Compound & Symmetry & Method & Frequency ω of the strongest infrared-active mode [cm^-1] & I$_{IR}$ of the strongest band [km/mol] & Total intensity of the IR-active modes [km/mol] & Highest LO frequency of the IR-active modes [cm^-1] \\
\hline
GeO$_{4}$Pd & No. 12 & r²SCAN+rVV10 and r²SCAN & 438 & 1351 & 3799 & 678 \\
AgAuCr$_{2}$Se$_{4}$ & No. 187 & r²SCAN and PBEsol+U & 275 & 611 & 701 & 309 \\